PBEsol+DMFT run on rhombohedral Ti3In2(10-11) slab (space group No. 166), t_film = 7.8 Å finished: long-time d-shell moment in the paramagnet (maximum over sites) = 0.605 μB, max. instantaneous d moment = 1.758 μB, mass enhancement factor = 1.453
PBEsol+DMFT run on tetragonal MoSn2 (space group No. 140), neutral Mo on the Sn site, simulation box of 24 atoms finished: long-time d-shell moment in the paramagnet (maximum over sites) = 0.300 μB, max. instantaneous d moment = 1.895 μB
PBEsol+DMFT run on rhombohedral Sc2Co3Pt (space group No. 166), Zn replacing Co, with 16.7% zinc finished: long-time d-shell moment in the paramagnet (maximum over sites) = 0.402 μB, max. instantaneous d moment = 1.487 μB
PBEsol+DMFT run on tetragonal Co2PtPd(110) slab (space group No. 123), t_film = 5.6 Å finished: long-time d-shell moment in the paramagnet (maximum over sites) = 1.916 μB, max. instantaneous d moment = 2.005 μB
PBEsol+DMFT run on monoclinic magnesium chromate (space group No. 12), neutral vacancy on the O sublattice (site 2 of 5), simulation box of 24 atoms finished: long-time d-shell moment in the paramagnet (maximum over sites) = 2.055 μB, max. instantaneous d moment = 2.443 μB
PBEsol+DMFT run on RuIr2Co (space group Cm), (010) surface, 4.0 Å film finished: long-time d-shell moment in the paramagnet (maximum over sites) = 1.123 μB, max. instantaneous d moment = 1.752 μB, mass enhancement factor = 1.696
PBEsol+DMFT run on tetragonal Nb4CrN5(100) slab (space group No. 87), t_film = 3.4 Å finished: long-time d-shell moment in the paramagnet (maximum over sites) = 3.610 μB, max. instantaneous d moment = 3.763 μB
PBEsol+DMFT run on tetragonal FeTi2Si2(100) slab (space group No. 127), t_film = 6.0 Å finished: long-time d-shell moment in the paramagnet (maximum over sites) = 1.173 μB, max. instantaneous d moment = 2.108 μB, mass enhancement factor = 1.956
PBEsol+DMFT run on MnFe4PdNi4 (space group P4mm) finished: long-time d-shell moment in the paramagnet (maximum over sites) = 3.292 μB, max. instantaneous d moment = 3.498 μB
PBEsol+DMFT run on tetragonal FeCo3Al2 (space group No. 123) finished: long-time d-shell moment in the paramagnet (maximum over sites) = 2.518 μB, max. instantaneous d moment = 2.744 μB
PBEsol+DMFT run on Ir2CoNiAl4 (space group P4/mmm) finished: long-time d-shell moment in the paramagnet (maximum over sites) = 0.341 μB, max. instantaneous d moment = 1.356 μB
PBEsol+DMFT run on orthorhombic VCr3Al5 (space group No. 44) finished: long-time d-shell moment in the paramagnet (maximum over sites) = 0.873 μB, max. instantaneous d moment = 2.210 μB, mass enhancement factor = 1.783
PBEsol+DMFT run on tetragonal Ta4NiAl (space group No. 124), Sn replacing Al, substitution level 1/4 finished: long-time d-shell moment in the paramagnet (maximum over sites) = 0.063 μB, max. instantaneous d moment = 1.089 μB
PBEsol+DMFT run on RuPt2Ni2Al5 (space group P4mm), (110) surface, 4.2 Å film finished: long-time d-shell moment in the paramagnet (maximum over sites) = 0.166 μB, max. instantaneous d moment = 1.415 μB, mass enhancement factor = 1.161
PBEsol+DMFT run on monoclinic Mo3VS6Se2 (space group No. 8) finished: long-time d-shell moment in the paramagnet (maximum over sites) = 0.247 μB, max. instantaneous d moment = 1.793 μB
PBEsol+DMFT run on orthorhombic FeAl2 (space group No. 70) finished: long-time d-shell moment in the paramagnet (maximum over sites) = 0.065 μB, max. instantaneous d moment = 1.673 μB
PBEsol+DMFT run on tetragonal Tl2CuCl2Br2 (space group No. 139) finished: long-time d-shell moment in the paramagnet (maximum over sites) = 0.014 μB, max. instantaneous d moment = 0.209 μB, mass enhancement factor = 1.000
PBEsol+DMFT run on NiSbAs (space group Pmn21), (010) surface, 9.8 Å film finished: long-time d-shell moment in the paramagnet (maximum over sites) = 0.057 μB, max. instantaneous d moment = 0.999 μB, mass enhancement factor = 1.114
PBEsol+DMFT run on trigonal Mo2VSe2Te4 (space group No. 156), Bi replacing Se (site 1 of 2), substitution level 1/8 (remark: doubtful: differences from other cells or methods may come from unequal k-meshes, smearings or other settings) finished: long-time d-shell moment in the paramagnet (maximum over sites) = 0.935 μB, max. instantaneous d moment = 2.051 μB
PBEsol+DMFT run on 1:2 ordered perovskite barium cobalt tantalate, neutral vacancy on the O sublattice (next to 2 Ta), simulation box of 30 atoms finished: long-time d-shell moment in the paramagnet (maximum over sites) = 2.867 μB, max. instantaneous d moment = 2.900 μB
PBEsol+DMFT run on tetragonal HfZrTi2N4 (space group No. 123), neutral vacancy on the N sublattice (next to 4 Hf and 2 Ti), simulation box of 32 atoms finished: long-time d-shell moment in the paramagnet (maximum over sites) = 0.151 μB, max. instantaneous d moment = 1.470 μB
PBEsol+DMFT run on tetragonal ZrNb2Al (space group No. 123), neutral vacancy on the Zr sublattice, simulation box of 32 atoms finished: long-time d-shell moment in the paramagnet (maximum over sites) = 0.155 μB, max. instantaneous d moment = 1.753 μB
PBEsol+DMFT run on tetragonal Fe2NiAl3 (space group No. 123), Cd replacing Al (next to 6 Al and 8 Fe), substitution level 1/12 finished: long-time d-shell moment in the paramagnet (maximum over sites) = 0.556 μB, max. instantaneous d moment = 1.728 μB
PBEsol+DMFT run on Nb4AlC3 MAX phase, Co replacing Al, with 25% cobalt finished: long-time d-shell moment in the paramagnet (maximum over sites) = 0.631 μB, max. instantaneous d moment = 1.694 μB
PBEsol+DMFT run on B2 CoGa finished: long-time d-shell moment in the paramagnet (maximum over sites) = 0.213 μB, max. instantaneous d moment = 1.370 μB
PBEsol+DMFT run on monoclinic ferric arsenate(001) slab, t_film = 11.0 Å (remark: not the ground state) finished: long-time d-shell moment in the paramagnet (maximum over sites) = 4.702 μB, max. instantaneous d moment = 4.730 μB
PBEsol+DMFT run on tetragonal LaFe4Al8 (space group No. 139), neutral vacancy on the Fe sublattice, simulation box of 26 atoms finished: long-time d-shell moment in the paramagnet (maximum over sites) = 1.364 μB, max. instantaneous d moment = 2.078 μB
PBEsol+DMFT run on Zr2Ni2Sb, (100) film, about 10 Å thick (on the ordered crystal's own axes), with Co for the outermost Ni finished: long-time d-shell moment in the paramagnet (maximum over sites) = 0.184 μB, max. instantaneous d moment = 1.445 μB, mass enhancement factor = 1.148
PBEsol+DMFT run on Mo12CoIr3 (space group Fm-3) finished: long-time d-shell moment in the paramagnet (maximum over sites) = 0.609 μB, max. instantaneous d moment = 1.769 μB, mass enhancement factor = 1.220
PBEsol+DMFT run on monoclinic ScVP2O8 (space group No. 12), neutral vacancy on the O sublattice (site 2 of 3), simulation box of 36 atoms finished: long-time d-shell moment in the paramagnet (maximum over sites) = 1.977 μB, max. instantaneous d moment = 2.160 μB
PBEsol+DMFT run on hexagonal Ta2RuN3(10-10) slab (space group No. 189), t_film = 4.4 Å finished: long-time d-shell moment in the paramagnet (maximum over sites) = 0.585 μB, max. instantaneous d moment = 1.711 μB, mass enhancement factor = 1.357
PBEsol+DMFT run on trigonal Cr3HfTi2N6 (space group No. 156), neutral vacancy on the Ti sublattice (site 2 of 2), simulation box of 48 atoms finished: long-time d-shell moment in the paramagnet (maximum over sites) = 2.637 μB, max. instantaneous d moment = 2.921 μB